First-principles data

silver vanadium fluoride AgVF6 (space group C2/m), (100) surface, 7.8 Å slab; HSEsol+SOC; calculated band gap 2.27 eV
LaYPd2 intermetallic (space group P4/mmm), Pt dopant on a Pd site, sublattice concentration 1/16; DFT-r2SCAN; density of states within about 0.4 eV of the Fermi energy 0.732 states/eV per atom
Ir4SnPb3 intermetallic (space group Imm2); DFT-r2SCAN; average distance between Pb and its 6 nearest neighbours 2.779 Å
ZrTiSi2 (space group Pmn21); DFT-PBEsol; cell parameter a 3.700 Å; b lattice parameter 6.697 Å; unit cell dimension c 5.141 Å; calculated density 5.090 g/cm³; mean nearest-neighbour (NN) spacing 2.525 Å; minimum atomic pair distance r_min 2.426 Å
yttrium tantalum niobium oxide Y6TaNbO14 (space group C2); MACE-MPA-0+D3(BJ) (machine-learned potential); volume per atom 13.5 Å3/atom
cubic potassium bismuthide, neutral Bi vacancy defect, 32-atom simulation cell, K-rich chemical potentials; PET-OMat-S (machine-learned potential); formation enthalpy 0.89 eV
CrMn2Ni intermetallic (space group P4/mmm), vanadium dopant on a Cr site, sublattice concentration 1/8; DFT-PBEsol (remark: doubtful: the average over energy may be far from the value at the Fermi level itself, and can even change the other way); DOS spin polarization near E_F -26.72 %
Ir2AuZn3 intermetallic (space group P4/mmm), (110) surface, 6.5 Å slab; DFT-PBEsol; density of states within about 0.2 eV of the Fermi energy 0.662 states/eV per atom
Zr5InPb3 intermetallic (space group P6_3/mcm), Sc dopant on a Zr site (7-fold site), sublattice concentration 1/20; r2SCAN+SOC; density of states within about 0.4 eV of the Fermi energy 0.677 states/eV per atom
Mo2Se3Te (space group P3m1), Fe substituting for Mo (next to 3 Se and 3 Te), 1 in 8; rev-vdW-DF2; net magnetic moment of the simulation cell (spin only) 2.001 μB; maximum atom-resolved spin moment 1.829 μB
Sn3PtS4Se4 (space group Pm), neutral S vacancy defect (site 1 of 4), relative to the pure elements, supercell of 24 atoms; DFT-PBEsol (remark: doubtful: it includes the strain energy of another functional's geometry); formation enthalpy 1.28 eV
titanium tin oxide Ti6Sn2O (space group P-3m1); SOGGA; density of states within about 0.2 eV of the Fermi energy 0.989 states/eV per atom
iron aluminum silicide Fe14AlSi (space group P4/mmm), neutral Fe vacancy defect (site 4 of 5), relative to the pure elements, supercell of 32 atoms; r2SCAN+rVV10 (remark: doubtful: it includes the strain energy of another functional's geometry); formation enthalpy 2.34 eV
lanthanum scandium carbide LaScC (space group Pmmn), Y dopant on a La site, sublattice concentration 1/12; DFT-HSE06; density of states within about 0.4 eV of the Fermi energy 0.569 states/eV per atom
CaF2-type nickel disilicide, (311) surface, 19.5 Å slab; DFT-HSE06; electron work function 4.97 eV [measured: NiSi2 (Fm-3m): work function 5.03 eV]
Ba2PI (space group R-3m), (11-20) surface, 7.0 Å slab; DFT-HSE06; ionization potential (IP) 3.22 eV
hafnium nickel telluride Hf6NiTe2 (space group P31m), Br dopant on a Te site, sublattice concentration 1/6; DFT-PBEsol; substitutional energy 1.53 eV
iridium bismuth antimonide IrBiSb (space group P-1), neutral Bi antisite on the Sb site, 36-atom supercell; ωB97X; calculated widest gap in the density of states around E_F 4.541 eV; calculated ε(lowest unoccupied) − ε(highest occupied) 4.541 eV
FeCo5Ga4 intermetallic (space group P4/mmm); PET-OMat-S (machine-learned potential); lowest Γ-point phonon frequency excluding acoustic modes (imaginary reported as negative) 76.44 cm⁻¹
Li3VOF5 (space group P1), Fe dopant on a vanadium site, sublattice concentration 1/4; r2SCAN+rVV10; net magnetic moment of the simulation cell (spin only) 7 μB; maximum atom-resolved spin moment 3.051 μB
V2IrTe6 (space group C2/m), (010) surface, 5.9 Å film; DFT-PBEsol; surface energy σ 0.81 J/m2
HfCoSi (space group I4/mmm); DFT (LDA); calculated band gap 0.00 eV
Hf4Bi7Sb (space group I-42m); DFT-PBEsol; volume per atom 25.9 Å3/atom
SrMg4Zn intermetallic (space group Pmma), neutral Sr vacancy defect, relative to the pure elements, supercell of 48 atoms; DFT-PBEsol; formation enthalpy 2.08 eV